Calculated properties

Q: What does r²SCAN+rVV10 give for Rb2SnSe2S [P-1, triclinic]?
A: The mean atoms-in-molecules (AIM) basin volume for Rb is 29.7 Å^3, the mean atoms-in-molecules (AIM) basin volume for Sn is 20.4 Å^3, the mean atoms-in-molecules (AIM) basin volume for Se is 45.5 Å^3 and the mean atoms-in-molecules (AIM) basin volume for S is 36.5 Å^3.

Task: estimate the DFT (r2SCAN) result for BiScGeO5 [C2/c, monoclinic].
Answer: mean atoms-in-molecules (AIM) basin volume for Bi 18.4 Å^3, mean atoms-in-molecules (AIM) basin volume for Sc 8.3 Å^3, mean atoms-in-molecules (AIM) basin volume for Ge 7.9 Å^3 and mean atoms-in-molecules (AIM) basin volume for O 14.3 Å^3